Simulation summary

Compound & Symmetry & Theory & Energy measured from that of the Pmmn ordering with an unlike-pair fraction of 0% [meV/atom] \\
\hline
orthorhombic Ca2PdIrIn & Pmmm, orthorhombic & PBEsol & -3.160 \\